Computed values

Calculations on a recoiling S atom in tungsten(IV) sulfide (WS2) (2H phase, CN = 3 (W), 150-atom supercell, T = 0 K, r2SCAN+rVV10 lattice parameters, v₀ ∥ [0.7 0.3 -1 0.48], 31° from a bond axis, miss distance 0.8 Å to the S atom 4.4 Å ahead, single MD trajectory, 56.3 eV PKA) with r2SCAN molecular dynamics yield a distance of the struck atom from its site (at 39.24 fs) of 4.24 Å, a distance of the struck atom from its site (at 58.14 fs) of 5.54 Å, a distance of the struck atom from its site (at 89.43 fs) of 6.57 Å, a distance of the struck atom from its site (at 133.63 fs) of 6.21 Å, a distance of the struck atom from its site (at 197.01 fs) of 7.00 Å and a distance of the struck atom from its site (at 293.95 fs) of 6.59 Å.

With r2SCAN on HSE06 geometries, we obtain for a Hf–H defect pair (Hf_Ge–H_i) in quartz-type germanium(IV) oxide (charge 0, spin 1/2, about C1 symmetry, nucleus: O with 2 Ge at 1.73 to 1.80 Å, 1.8 Å from the atom with the most spin) (remark: this charge is never the stable one; in a test radical the isotropic part was over 25% off the all-electron value) an isotropic ¹⁷O hyperfine coupling a of -102 MHz and an axial ¹⁷O hyperfine coupling b (A∥ = a + 2b) of -24.8 MHz.

Calculations on a lone rhenium adatom on otherwise adsorbate-free β-Mo2N(001) with rev-vdW-DF2 (remark: functionals disagree on its spin) yield a distance to the nearest Mo atom (at the easiest hop's saddle) of 2.27 Å, a height above the clean surface's outermost atom (at the easiest hop's saddle) of 1.48 Å, a Bader charge (at the easiest hop's saddle) of -0.19 e and a magnitude of its Hirshfeld spin moment (at the easiest hop's saddle) of 0.36 μB.

With DFT-HSE06, we obtain for interstitial Ru in Zn4SeS3 (P-43m) (an ordered alloy, with the pure elements as reservoirs) (remark: a lower state may be missing; a hybrid suits this metal reservoir poorly; not checked against measurements) a formation energy with Fermi level in mid gap of 2.98 eV, a most stable charge with Fermi level in mid gap of 1 e, a formation energy with Fermi level at valence band top (charge +2) of 0.20 eV, a formation energy with Fermi level at valence band top (charge +1) of 1.46 eV and a formation energy with Fermi level at valence band top (charge 0) of 3.57 eV.

With HSE06 on r2SCAN geometries, we obtain for an O atom (bonded to 2 In and 2 Ga at 1.88 to 2.58 Å) in non-crystalline In–Ga–Zn oxide with [In]:[Ga]:[Zn] = 1:4:1 (quenched sample no. 7, free of defects) (remark: such values missed their lab check; a learned potential made the glass) a quadrupole coupling C_Q of ¹⁷O of 4.71 MHz.

With transition-state theory on r2SCAN+rVV10, we obtain for the etch step (*NH)(*O)SiF2 + HF(g) → (*O)SiF3···*NH2 (HF adding across the Si-N back bond, with a neighbouring group of the surface as the proton's relay; once the site has reacted with 1 HF) on amorphous Si2N2O terminated with 1.7 NH2, 3.4 OH and 3.4 NH groups per nm² (reaction at the Si initially bound to F, F, O and N at 1.58, 1.60, 1.62 and 1.68 Å, respectively, 1.18 nm² slab cell) (remark: this method missed its lab check on barriers; a higher saddle may lie on the way; its edge-sharing tetrahedra may be unusually reactive; one patch of a glass that a learned potential made; one site of one small amorphous model; the surface is metastable, as it has a lower form) a log10 of the rate of crossing the barrier in s⁻¹ (from the gas at 1 Torr, per free site, 250 °C) of 0.1, a log10 of the rate of crossing the barrier in s⁻¹ (from the gas at 1 Torr, per free site, 600 °C) of 0.7, a log10 of the rate constant of crossing the barrier in s⁻¹ (from the adsorbed state, 25 °C) of -7.9, a log10 of the rate constant of crossing the barrier in s⁻¹ (from the adsorbed state, 250 °C) of 0.7 and a log10 of the rate constant of crossing the barrier in s⁻¹ (from the adsorbed state, 600 °C) of 5.2.

Calculations on a T-phase (P42/nmc) ZrO2 (101) film with 6 layers of metal ions and vacuum on both sides (Miller indices for a 3.6 × 3.6 × 5.2 Å cell, 1×2 supercell, unpassivated, 2 Al_Zr + 1 V_O per 91 Å² cell, dopants in the surface cation layer) with LDA on r2SCAN+rVV10 geometries (remark: not checked against measurements) yield a solution energy (taking up corundum and giving off monoclinic ZrO2) of 0.820 eV per Al and a change on doping in the vacuum-level step (face near the dopants minus far face) of 0.06 eV.

Calculations on the recoil ejection of Br from the surface of OH-bearing amorphous InGaZnO4 in reconstructed form, with OH exchanged for Br at 1.7 per nm² (Br atom 0.85 Å below the topmost atom, with 1 Br-Ga bond to the surface, recoil along the outward surface normal, 1.16 nm² cell, 0 K) with DFT-r2SCAN (remark: not checked against measurements; a learned potential made the glass) yield a frozen-atom removal energy (to take neutral Br far away with every atom frozen) of 4.00 eV.

Calculations on a single S adatom on the bare wurtzite ZnO(10-10) surface with HSE06+D3(BJ)//r2SCAN+rVV10 (remark: not checked against measurements) yield an adsorption energy from the free atom (negative if bound) of -2.564 eV.

With r2SCAN+rVV10, we obtain for the ligand transfer F* + CCl4 → Cl* + CFCl3, which hands Cl to a top Hf atom (originally bonded to 5 F and 1 O) on amorphous HfO2 (6.7 F nm⁻²) (simulation cell with a 1.19 nm² cross-section parallel to the surface) (remark: not checked against measurements; one patch of a glass that a learned potential made; the surface is metastable, as it has a lower form) an adsorption energy before reaction (negative if bound) of -0.78 eV, a reaction energy (from the separated reactants to the separated products) of -0.02 eV, a reaction energy (from the separated reactants to the adsorbed products, before desorption) of -0.77 eV and a desorption energy of the gaseous product of 0.76 eV.

With RPBE//rev-vdW-DF2, we obtain for CH2C(O)CHCC* → CHC(O)CHCC* + H* on Rh(100) an activation barrier from the adsorbed reactant of 0.78 eV.

With DFT-HSE06, we obtain for oxygen vacancy near the a-La2O3/a-SiO2 interface (at a depth of 3.3 Å in amorphous SiO2 from interface 1, 2-fold coordinated by Si) (remark: one site in one model) a net spin moment (charge state +2) of 0.00 μB and a shortest distance across the vacancy, Si-Si (charge state +2) of 4.53 Å.